{"formula": "HfTiAg", "sg": "P4/nmm", "xc": "DFT (PBEsol)", "elastic tensor component C33 [GPa]": 156.8, "elastic tensor component C44 [GPa]": 74.07, "isotropic Poisson ratio (VRH)": 0.316, "longitudinal wave speed cL in a polycrystal [km/s]": 4.372, "polycrystalline transverse sound velocity [km/s]": 2.266, "Debye temperature ΘD from the average sound velocity [K]": 286.9}
{"formula": "CuSr₂N₂", "sg": "I4/mmm, #139", "xc": "DFT (PBEsol)", "elastic tensor component C33 [GPa]": 181.7, "elastic tensor component C44 [GPa]": 26.89, "ħω_p (directional average) [eV]": 2.622, "intraband plasma frequency ωp (E ∥ ab) [eV]": 2.888, "ωp ∥ c [eV]": 1.988, "mean ρ0 × λ over crystal directions [10⁻¹⁶ Ω m²]": 18.91}
{"formula": "ZnSr₂S₂F₂", "sg": "P4̄m2, #115", "xc": "DFT (PBEsol)", "elastic tensor component C33 [GPa]": 89.24, "elastic tensor component C44 [GPa]": 42.14, "isotropic Poisson ratio (VRH)": 0.264, "longitudinal wave speed cL in a polycrystal [km/s]": 5.110, "polycrystalline transverse sound velocity [km/s]": 2.895, "Debye temperature ΘD from the average sound velocity [K]": 362.0}
{"formula": "SrCoGa", "sg": "P4/nmm", "xc": "DFT (PBEsol)", "elastic tensor component C33 [GPa]": 24.92, "elastic tensor component C44 [GPa]": 21.99, "ħω_p (directional average) [eV]": 1.802, "intraband plasma frequency ωp (E ∥ ab) [eV]": 1.603, "ωp ∥ c [eV]": 2.143, "mean ρ0 × λ over crystal directions [10⁻¹⁶ Ω m²]": 45.01}
{"formula": "InTi₂ScC", "sg": "P4/mmm, #123", "xc": "DFT (PBEsol)", "elastic tensor component C33 [GPa]": 286.8, "elastic tensor component C44 [GPa]": 86.53, "isotropic Poisson ratio (VRH)": 0.206, "longitudinal wave speed cL in a polycrystal [km/s]": 6.983, "polycrystalline transverse sound velocity [km/s]": 4.248, "Debye temperature ΘD from the average sound velocity [K]": 556.3}
{"formula": "Bi2O2Se", "sg": "I4/mmm", "case": "at 10 GPa", "xc": "DFT (PBEsol)", "elastic tensor component C33 [GPa]": 192.7, "elastic tensor component C44 [GPa]": 46.87, "isotropic Poisson ratio (VRH)": 0.318, "longitudinal wave speed cL in a polycrystal [km/s]": 4.453, "polycrystalline transverse sound velocity [km/s]": 2.300, "Debye temperature ΘD from the average sound velocity [K]": 300.4, "observed": "Bi2O2Se (I4/mmm) at ambient pressure: Poisson's ratio 0.36, longitudinal speed of sound 3541 m/s, transverse speed of sound 1637 m/s"}
{"formula": "In₄CuAg", "sg": "P4/mmm, #123", "xc": "DFT (PBEsol)", "elastic tensor component C33 [GPa]": 91.38, "elastic tensor component C44 [GPa]": 28.60, "isotropic Poisson ratio (VRH)": 0.328, "longitudinal wave speed cL in a polycrystal [km/s]": 3.495, "polycrystalline transverse sound velocity [km/s]": 1.770, "Debye temperature ΘD from the average sound velocity [K]": 210.9}
{"formula": "ordered PbS₀.₂Se₀.₄Te₀.₄", "sg": "R3m, #160", "xc": "DFT (PBEsol)", "elastic tensor component C33 [GPa]": 71.60, "elastic tensor component C44 [GPa]": 47.04, "isotropic Poisson ratio (VRH)": 0.260, "longitudinal wave speed cL in a polycrystal [km/s]": 3.289, "polycrystalline transverse sound velocity [km/s]": 1.872, "Debye temperature ΘD from the average sound velocity [K]": 200.0}
{"formula": "ordered PbS₀.₂Se₀.₆Te₀.₂", "sg": "R3m, #160", "xc": "DFT (PBEsol)", "elastic tensor component C33 [GPa]": 74.94, "elastic tensor component C44 [GPa]": 47.69, "isotropic Poisson ratio (VRH)": 0.263, "longitudinal wave speed cL in a polycrystal [km/s]": 3.346, "polycrystalline transverse sound velocity [km/s]": 1.899, "Debye temperature ΘD from the average sound velocity [K]": 205.1}
{"formula": "CuNiCaSi₂", "sg": "I4̄m2, #119", "xc": "DFT (PBEsol)", "elastic tensor component C33 [GPa]": 186.2, "elastic tensor component C44 [GPa]": 65.33, "isotropic Poisson ratio (VRH)": 0.279, "longitudinal wave speed cL in a polycrystal [km/s]": 6.294, "polycrystalline transverse sound velocity [km/s]": 3.484, "Debye temperature ΘD from the average sound velocity [K]": 465.6}
{"formula": "NbCu2Zn3", "sg": "P4/mmm", "xc": "DFT (PBEsol)", "elastic tensor component C33 [GPa]": 167.9, "elastic tensor component C44 [GPa]": 111.0, "ħω_p (directional average) [eV]": 6.389, "intraband plasma frequency ωp (E ∥ ab) [eV]": 6.788, "ωp ∥ c [eV]": 5.505, "mean ρ0 × λ over crystal directions [10⁻¹⁶ Ω m²]": 9.210}
{"formula": "Sn₃CdSe₄", "sg": "P4/mmm, #123", "xc": "HSE03", "elastic tensor component C33 [GPa]": 125.9, "elastic tensor component C44 [GPa]": 17.92, "isotropic Poisson ratio (VRH)": 0.273, "longitudinal wave speed cL in a polycrystal [km/s]": 3.830, "polycrystalline transverse sound velocity [km/s]": 2.141, "Debye temperature ΘD from the average sound velocity [K]": 238.6}